Computed values

According to the study of adsorption in HSE06+D4 (starting from r²SCAN+rVV10's structures), a (010) slab of Nb6I13F (Cmc21, orthorhombic) (slab: large) has an adsorption energy of CO by HSE06+D4 of -0.84 eV.